Computed values

Q: What does HSE06+D3(BJ) give for monoclinic NbTa2S6 (space group Cm)?
A: The density of states within about 0.4 eV of the Fermi level is 0.541 states/eV per atom, the highest zone-centre vibration of the computed cell is 420.8 cm⁻¹ and the energy of mixing from TaS2 and NbS2 in the R3m structure is -1.155 meV/atom.

Q: What does HSE06 give for tetragonal CdNaAgSiS4 (space group I-4)?
A: The elastic Debye temperature is 251.2 K.